At the r2SCAN level, InNb4C2S in P-6m2, No. 187 shows an indium electric field gradient (Vzz) of -22.3 ×10²¹ V/m², an EFG asymmetry (In) of 0.00, a size of the In NMR quadrupolar coupling CQ of 416 MHz, a max. NQR freq. (In) of 69.3 MHz, a carbon electric field gradient (Vzz) of 0.35 ×10²¹ V/m² and an EFG asymmetry (C) of 0.00.

At the r²SCAN+rVV10 level, Tl2K2Te2S in C2/m, No. 12 shows a calculated electronic band gap of 0.00 eV.

According to r2SCAN, the Ti-Ni-Rh-In compound TiNiRhIn in F-43m, No. 216 has an abs. cross section per particle volume (small sphere in water, 400–700 nm) of 10 μm²/μm³ and an abs. cross section per particle volume (small sphere in water, 700–1350 nm) of 5.1 μm²/μm³.

According to HSE06, Tl2HgBr4 (thallium mercury bromide) in C2/m, No. 12 has a calculated direct band gap of 2.77 eV, a calculated band gap including spin-orbit coupling of 2.68 eV and a calculated smallest same-k valence-to-conduction gap with SOC of 2.68 eV.

According to r2SCAN, Nb2Co2Ni in Immm has an AFM–PM transition temperature TN of 201 K, a magnetic ordering temperature in the mean-field approximation of 318 K, a ΘCW of 100 K, an energy span of the magnon dispersion of 404 meV, a maximum spin wave speed c_max of 50 km/s and a min. magnon speed of 40 km/s.

According to r²SCAN+rVV10, Bi2La4SbAs in P2/m, No. 10 has an occupied Bi 6p band center relative to the Fermi level of -1.51 eV, a Sb 5s orbital occupancy per atom of 1.5, an occupied Sb 5s band center relative to the Fermi level of -8.61 eV, a Sb 5p orbital occupancy per atom of 3.7, an occupied Sb 5p band center relative to the Fermi level of -1.81 eV and an As 4s orbital occupancy per atom of 1.6.

According to r²SCAN+rVV10, Ba4BiSbN in I4mm has a N atomic magnetic moment μ(N) of 0.66 μB.

At the r²SCAN+rVV10 level, Rb2BaSnSb2 in Pmc21 shows an energy above the ground-state hull of 21 meV/atom, a cohesive energy of 2.89 eV atom⁻¹, a mass per unit volume of 4.71 g/cm3 and an E_form (SOC) of -0.732 eV atom⁻¹.

According to r2SCAN, the Sc-Cu-Zn compound ScCuZn in P-6m2, No. 187 has a bare plasma frequency ωpl of 4.68 eV, a root mean square (RMS) electron velocity on the Fermi surface of 4.90 ×10⁵ m/s, a resistivity–mean free path product (ρλ) of 12.0 ×10⁻¹⁶ Ω m², a lowest Drude plasma frequency of 4.25 eV, a maximum plasma energy ħω_p of 5.43 eV and a ρλ along the most favorable axis of 8.91 ×10⁻¹⁶ Ω m².

At the r²SCAN+U level, Sr2CoMoO6 (strontium cobalt molybdenum oxide) in P-1, No. 2 shows a strontium electric field gradient (Vzz) of -3.09 ×10²¹ V/m², an EFG asymmetry (Sr) of 0.37, a size of the Sr NMR quadrupolar coupling CQ of 22.8 MHz, a max. NQR freq. (Sr) of 3.76 MHz, a cobalt electric field gradient (Vzz) of 10.2 ×10²¹ V/m² and an EFG asymmetry (Co) of 0.21.

According to r2SCAN, Ca2AlGe3 in Pnma has an average Bader volume of Ca of 14.4 Å³, an average Bader volume of Al of 10.5 Å³ and an average Bader volume of Ge of 32.6 Å³.

According to r2SCAN, the Ba-Pt-Ag-In compound Ba2Pt4AgIn3 in P-4m2, No. 115 has a N(EF) with SOC of 0.48 per eV per atom.